Computed values

Q: What does r2SCAN give for Heusler GaTiNi2 (space group Fm-3m)?
A: The Drude plasma frequency is 4.0 eV, the root mean square electron velocity on the Fermi surface is 0.30 ×10⁶ m/s, the spin-summed density of states at the Fermi energy is 0.84 per eV per atom, the electron-phonon coupling strength is 0.81, the electron-phonon coupling parameter for transport is 0.95 and the phonon energy at 50% of the integrated transport EPC strength λtr is 11 meV.

Task: estimate the r2SCAN with spin–orbit coupling result for electrons in the conduction band of YOF (space group P21/c).
Answer: (S²σ/τ)_max at T = 300 K 3.0 ×10¹⁰ W/(m K² s), (S²σ/τ)_max at T = 600 K 11 ×10¹⁰ W/(m K² s) and (S²σ/τ)_max at T = 900 K 22 ×10¹⁰ W/(m K² s)

Task: estimate the r2SCAN+U result for wolframite-type MoNiO4.
Answer: net magnetic moment μ 0.00 Bohr magnetons per atom

Q: What does r2SCAN give for AgGaSe2O8 (space group C2/m)?
A: The silver phonon band centre is 71 cm-1, the gallium phonon band centre is 220 cm-1, the selenium phonon band centre is 338 cm-1 and the oxygen phonon band centre is 452 cm-1.